Simulation summary

transition-state theory on r2SCAN+rVV10 run on Si(001)-(2×1) with no spectator adsorbates around the reaction site, reaction AsHC(CH3)3* → AsH* + H* + CH2C(CH3)2(g) (β-hydride elimination; the group's β H atom goes to a surface Si atom that is two bonds from its site) at the two atoms of one dimer (Si-AsHC(CH3)3 and Si-H), surface cell area 2.36 nm² (remark: not checked against measurements; a bare dimer is flat rather than buckled in some state) finished: log10 k (k in s⁻¹) at 400 °C = 3.8, log10 k (k in s⁻¹) at 600 °C = 5.9, log10 k (k in s⁻¹) at 800 °C = 7.3, log10 k (k in s⁻¹) at 1000 °C = 8.3
transition-state theory on RPBE//r2SCAN+rVV10 run on amorphous SiO2 (4.1 OH/nm²), etch step (*O)3Si(OH) + HF(g) + HF(g) → (*O)2SiF(OH) + *OH + HF(g) (HF breaking the Si-O back bond, with a second HF as the proton's relay), initial first coordination shell of one Si: four O neighbors at 1.60, 1.63, 1.64, 1.64 Å, in-plane cell area 1.45 nm² (remark: r2SCAN+rVV10 missed its lab check on barriers; one patch of a glass that a learned potential made; one site of one small amorphous model; the surface is metastable, as it has a lower form) finished: log10 of the rate coefficient in s⁻¹ for crossing the activation barrier from the adsorbed state, 25 °C = -3.2, log10 of the rate coefficient in s⁻¹ for crossing the activation barrier from the adsorbed state, 250 °C = 3.3
transition-state theory on HSE06-D3(BJ)//r2SCAN+rVV10 run on otherwise H-covered Si(001)-2×1, with its top three layers of Ge, reaction Cl* + H* → HCl(g) (recombinative desorption; both atoms leave one Ge atom) with both atoms from the first of two neighbouring top atoms that aren't dimerised (GeH-Cl and GeH-H), 2.36 nm² cell (remark: r2SCAN+rVV10 missed its lab check on barriers) finished: log10 k (k in s⁻¹) at 400 °C = -0.2, log10 k (k in s⁻¹) at 600 °C = 3.1, log10 k (k in s⁻¹) at 800 °C = 5.1, log10 k (k in s⁻¹) at 1000 °C = 6.5
transition-state theory on r2SCAN+rVV10 run on (0001)-oriented β-Si3N4 covered by NH2 and NH species at respective areal densities of 6.0 and 6.0 per nm², etch step (*N)2SnF2 + HCl(g) → (*N)SnClF2 + *NH (HCl breaking the Sn-N back bond; once the site has reacted with 1 HF; Sn in place of the reacting Si atom; the site also has a dative bond to *NH2), 1.50 nm² supercell (remark: this method missed its lab check on barriers; a higher saddle may lie on the way; a lower adsorbed state, with the proton already passed, may exist; a proton is already shared or passed in the adsorbed state) finished: log₁₀[k(25 °C)/s⁻¹] for reaction from the adsorbed complex = -35.3, log₁₀[k(250 °C)/s⁻¹] for reaction from the adsorbed complex = -14.8, log₁₀[k(600 °C)/s⁻¹] for reaction from the adsorbed complex = -3.7
transition-state theory on HSE06-D3(BJ)//r2SCAN+rVV10 run on germanium (100) surface in the 2×1 reconstruction with one chlorine atom at each end of every dimer, etch step (*Ge)2(*GeCl)GeCl + H2O(g) + H2O(g) → (*Ge)2(*GeCl)Ge(OH) + HCl(g) + H2O(g) (H2O replacing Cl, with a second H2O as the proton's relay), 1.28 nm² supercell (remark: r2SCAN+rVV10 missed its lab check on barriers; a higher saddle may lie on the way; a lower path may exist; the products lie above the transition state; the saddle may be that of another motion) finished: log₁₀[k(25 °C)/s⁻¹] for reaction from the adsorbed complex = -3.3, log₁₀[k(250 °C)/s⁻¹] for reaction from the adsorbed complex = 2.9, log₁₀[k(600 °C)/s⁻¹] for reaction from the adsorbed complex = 6.1
transition-state theory on ωB97M-V//r2SCAN+rVV10 with a CCSD(T) cluster correction run on otherwise H-covered 4H-SiC(11-20), reaction NH2* → NH* + H* (decomposition of an adsorbed fragment; the group's H moves to a surface C atom that is bonded to its site) at two bonded surface atoms (Si-NH2 and bare C), surface cell area 1.07 nm² (remark: r2SCAN+rVV10 missed its lab check on barriers) finished: log10 k (k in s⁻¹) at 1100 °C = 4.7, log10 k (k in s⁻¹) at 1350 °C = 5.9, log10 k (k in s⁻¹) at 1600 °C = 6.8